V5Fe (Cmmm, no. 65) was studied in r2SCAN meta-GGA, where its unscreened plasma energy of the conduction electrons equals 5.23 eV, its minimum principal-axis bare plasma energy ħω_p,min equals 4.27 eV, its first (lowest) plasmon energy equals 10.46 eV, its −Re(ε)/Im(ε) at a wavelength of 633 nm equals 0.19, its solar absorptance of an opaque sample equals 35 % and its daylight transmittance of a 10 nm film equals 14 %.

Ir2Se3 (R-3c, no. 167) was studied in HSE06 hybrid DFT, where its computed bandgap energy equals 1.1 eV.